Calculated properties

At the DFT-HSE06 level, Rb27Li5Si32 (P1) shows a computed minimum vertical gap between the valence and conduction bands of 2.09 eV, a computed Eg (with SOC) of 2.06 eV, a theoretical density of 2.50 g/cc and an energy relative to the most stable decomposition products of 10 meV atom⁻¹.

According to r2SCAN+rVV10, ZnBeS2 (I-42d) has a computed bandgap energy of 3.5 eV.

According to DFT-r2SCAN, MgS (0001) (P63/mmc) has an E_vac − E_VBM of 6.0 eV.

At the DFT-r2SCAN level, MgRu8Ga23 (Cm) shows a formation enthalpy of -0.4 eV/atom.

According to DFT-r2SCAN, Ca2Pt (Pnma) has a computed bandgap energy of 0.0 eV.

At the DFT-HSE06 level, ordered InTe0.5Se0.5 (R3m) shows a computed minimum vertical gap between the valence and conduction bands of 0.80 eV and a computed Eg (with SOC) of 0.72 eV.

At the DFT-r2SCAN level, Mg3Be4Te7 (P21) shows a net magnetic moment μ of 0.0 μB/atom.

According to r2SCAN+rVV10, RbGaSe2 (C2/c) has a computed bandgap energy of 2.8 eV.

According to r2SCAN+rVV10, Cs2SiF6 (111) (Fm-3m) has an E_vac − E_VBM of 7.9 eV.

At the DFT-r2SCAN level, LiCdInI4 (Pnma) shows a volume of 36 A^3/atom.

According to DFT-HSE06, Pr3RhTe4 (P32) (remark: 4f levels left out) has a computed bandgap energy of 1.2 eV.

At the DFT-r2SCAN level, the (101) surface of ZnBe2S3 (Cc) shows a surface energy γ of 0.6 J/m².

At the DFT-r2SCAN level, CaMgO2 (Pnma) shows a theoretical density of 3.40 g/cc, an energy relative to the most stable decomposition products of 102 meV atom⁻¹ and a cohesive energy per atom of 5.36 eV/atom.

According to r2SCAN+rVV10, Ba2Sr3CaMg2Si4O16 (P3m1) has a bulk modulus K of 115 GPa.

According to DFT-r2SCAN, LiCdZnGaO4 (Pc) has a volume of 12 A^3/atom.

At the DFT-HSE06 level, W2As4S7 (R3) shows a computed minimum vertical gap between the valence and conduction bands of 2.17 eV.

At the r2SCAN+rVV10 level, ordered MgTe0.8Se0.2 (01-18) (R3m) (remark: perhaps lowered by a distortion) shows a surface energy γ of 0.6 J/m².

At the DFT-r2SCAN level, Zr2MoSi2 (P4/mbm) shows a mean E_vac for a set of vacancies of 2.90 eV.

At the band alignment (HSE06, as a correction to r2SCAN) level, LaTaO4 (010) (P2/c) shows a HSE06 conduction band offset relative to InP of 1.83 eV, a hole barrier height Φh from InP (HSE06) of 2.35 eV and a HSE06 barrier min(Φe, Φh) for injection from InP at the most stable surface of 1.83 eV.

According to DFT-r2SCAN, MgNb35N18 (112) (Cm) has a surface energy γ of 2.8 J/m².

At the r2SCAN+rVV10 level, Cd4TeSeS2 (I-42m) shows a net magnetic moment μ of 0.0 μB/atom.

At the DFT-r2SCAN level, CoRhAlGe2 (P3m1) shows a formation enthalpy of -0.3 eV/atom.

At the DFT-r2SCAN level, CsW2O6 (R3m) shows a computed bandgap energy of 0.0 eV.

According to DFT-r2SCAN, Al28SiC20 (R-3) has a formation enthalpy of -0.2 eV/atom.